First-principles data

r²SCAN gives Hf2Ti2In2AlGa (Pmm2, No. 25) a ΔHf of -0.36 eV per atom. r²SCAN predicts that LaCoZn (P-62m, No. 189) has a ΔHf of -0.08 eV per atom. PET-OMat-S (machine-learned potential) predicts that CoPd7 (I4/mmm, No. 139) has a ΔHf of 0.00 eV per atom. PET-MAD-S 1.6 (machine-learned potential) predicts that LaPdSb (P6_3/mmc, No. 194) has a ΔHf of -1.24 eV per atom. LDA gives Li3MgRh4Zn4 (Cm, No. 8) (remark: doubtful: it includes the strain energy of another functional's geometry) a ΔHf of -0.27 eV per atom. r²SCAN gives In2Tl2Al3Sb7 (R3m) a ΔHf of -0.13 eV per atom. rMS-RPBEl predicts that Sn3ZrO (Pm-3m, No. 221) has a ΔHf of -0.33 eV per atom. HSE gives V11Mo (Immm, No. 71) (remark: doubtful: it relaxed to a cell whose proportions differ from the given one's by over 8%) a ΔHf of -0.04 eV per atom. GGA-PBEsol gives Y2NiGe3 (P6/mmm, No. 191) a ΔHf of -0.82 eV per atom. r²SCAN predicts that Sb3S3O (P6_3/m, No. 176) has a ΔHf of -0.41 eV per atom. GAM gives Sc2FeSn4Ge2 (I4/mmm, No. 139) a ΔHf of 0.04 eV per atom. PET-OMAD-S (machine-learned potential) gives Zn4N (Pm-3m, No. 221) a ΔHf of 0.35 eV per atom. SevenNet-l3i5 (machine-learned potential) predicts that Cr8Pt (I4/mmm, No. 139) has a ΔHf of -0.04 eV per atom. LDA predicts that Au2AgCu2In (P3m1, No. 156) (remark: doubtful: it includes the strain energy of another functional's geometry) has a ΔHf of 0.01 eV per atom. r²SCAN gives MgZn6S7 (R3m) a ΔHf of -1.07 eV per atom. RPA@r²SCAN predicts that VNb3C2N2 (P3m1, No. 156) has a ΔHf of -0.68 eV per atom. HSE gives Ag8Ge (I4/mmm, No. 139) a ΔHf of 0.05 eV per atom. GGA-PBEsol gives CrRh3 (Pmmn) a ΔHf of -0.12 eV per atom. PBEsol+D3 predicts that LiCuAl2Se2S2 (C2, No. 5) has a ΔHf of -1.02 eV per atom. MS0 predicts that Ca3SnGe5P6 (Cm, No. 8) (remark: doubtful: it includes the strain energy of another functional's geometry) has a ΔHf of -0.43 eV per atom. BEEF-vdW gives FePt6In (P4/mmm, No. 123) a ΔHf of -0.27 eV per atom. GGA-PBEsol gives PtNiCu3Al5 (P4mm) a ΔHf of -0.45 eV per atom. r²SCAN gives Mg3Ni3P4 (P-43m, No. 215) a ΔHf of -0.47 eV per atom. GGA-PBEsol gives LaFeAl2O6 (P4/mmm, No. 123) (remark: not the ground state) a ΔHf of -2.48 eV per atom.